compound & system & theory & remark & stable charge with the Fermi level at the VBM of amorphous InGaZn4O7 [e] & stable charge with the Fermi level at the CBM of amorphous InGaZn4O7 [e] \\
\hline
nitrogen on the oxygen site near the interface of a-HfO$_2$ on a-InGaZn$_4$O$_7$ & 2.8 Å from interface 2 in a-HfO$_2$, coordinated by 3 Hf and 1 Zn & HISS & one site in one model; shallow levels aren't counted; includes a wider rearrangement of the stack; a more oxidized form may be more stable & 5 & -1 \\